Computed values

* Li2BiSbTe4 (Pmma, No. 51): LDA formation energy from the elements -0.41 eV atom⁻¹
* Au2Ag3Zn3 (P4mm, No. 99): PET-MAD-S 1.6 (machine-learned potential) formation energy from the elements -0.11 eV atom⁻¹
* NaMgBO3 (C2/c): r2SCAN formation energy from the elements -2.66 eV atom⁻¹
* ordered GaP0.5Sb0.5 (R-3m, No. 166): BLYP formation energy from the elements 0.07 eV atom⁻¹
* Mg2GeZnO4 (P4/mmm, No. 123): r2SCAN+rVV10 (remark: doubtful: it includes the strain energy of another functional's geometry) formation energy from the elements -1.99 eV atom⁻¹
* LiCoSc2 (Fm-3m, No. 225): LDA formation energy from the elements -0.20 eV atom⁻¹
* GeSiCSn (P3m1, No. 156): r2SCAN (remark: doubtful: it includes the strain energy of another functional's geometry) formation energy from the elements 0.49 eV atom⁻¹
* TiTaNbCo9 (P4mm, No. 99): PBE formation energy from the elements -0.22 eV atom⁻¹
* NbMoS2Se2 (P3m1, No. 156): PBE+D3(BJ) formation energy from the elements -0.91 eV atom⁻¹
* Fe6CoPdNi2 (P4mm, No. 99): rSCAN (remark: doubtful: it includes the strain energy of another functional's geometry) formation energy from the elements -0.05 eV atom⁻¹
* NaCuGa2O4 (P-6m2, No. 187): MACE-MPA-0 (machine-learned potential) formation energy from the elements -1.57 eV atom⁻¹
* L12 Fe3Pt (Pm-3m, No. 221): PBE formation energy from the elements -0.09 eV atom⁻¹